Simulation summary

[HSE06] InBe31PTe31 (No. 1): volume = 22.4 Å³ per atom
[the study of a defect in HSE06 (with r2SCAN+rVV10's lattice and size correction)] Al3SbTe6 (No. 163), Br atom occupying a Te lattice site: Br's donor level below the conduction-band bottom, by HSE06 = 1.07 eV, defect's acceptor level by HSE06, above the valence-band top = 1.18 eV, defect's deepest level by HSE06, from the nearer band edge = 1.07 eV
[r2SCAN+rVV10] Sn4CdSe5 (No. 156): volume = 27.9 Å³ per atom
[r2SCAN] Na4Zr2Si3O12 (R-3c): density = 3.39 g/cm³, energy above competing phases = 2 meV/atom, cohesive energy = 6.02 eV/atom